Calculated properties

At the SevenNet-l3i5 (machine-learned potential) level, Cu substituting for Pd (9-fold site) in MgCePd in P-62m (1 in 9) shows a substitution energy of 1.33 eV.

According to r2SCAN, the (101) surface of W4Mo3 in I4/mmm (9.3 Å film) (remark: doubtful) has a density of states within about 0.2 eV of the Fermi level of 0.733 states/eV per atom.